Computed values

Formula; Symmetry; Functional; V_MLIP (MLIP-relaxed geometry, not DFT-relaxed) [A^3/atom]; Energy of formation ΔE_f from a machine-learned interatomic potential at the geometry optimized with that potential rather than DFT [eV per atom]; MLIP energy above competing phases (MLIP-relaxed structure, no DFT relaxation) [meV per atom]
TaMo4C; C2/m; a learned potential, on a structure that the potential relaxed and DFT didn't; 14.21; -0.009; 236
BBeNb; P63/mmc, No. 194; a learned potential, on a structure that the potential relaxed and DFT didn't; 9.94; -0.687; 13